Calculated properties

Formula	Space group	Method	Density of states at the Fermi level [per eV per atom]
Ba3Rh8B6	Fmmm, No. 69	r2SCAN	0.27